Calculated properties

Calculations on triclinic Zn₃CdAs₄P₄ [P1] with DFT-PBEsol yield a volume per atom of 20.2 Å³/atom.
With DFT-r2SCAN, we obtain for orthorhombic Ti₄Ru₃Ag [Pmmm] (in the unit cell of Ti₄Ru₃Cu) a density of states within about 0.2 eV of the Fermi energy of 0.644 states/eV per atom.